When the surface reaction H₂(ad) → 2 H(ad) on Mo(110) with coadsorbed C₆H₆ (1.1 nm⁻²) (1.75 nm² cell) is calculated with RPBE//rev-vdW-DF2 (remark: the clean surface's cell may differ in width), the ΔΔE_TS (covered − clean, each vs. gas phase) is 0.02 eV.

When the reaction Ru(C6H6)(chd)* → Ru(C6H6)* + chd* on Ru(0001) precovered with 7.5 NH per nm² (1.59 nm² cell, chd: 1,3-cyclohexadiene) is calculated with rev-vdW-DF2 (remark: this method missed its lab check on clean surfaces' barriers; the clean surface's value is doubtful; DFT didn't follow the whole path; it binds differently on the clean surface), the ΔΔE_TS (covered − clean, each vs. gas phase) is 1.65 eV.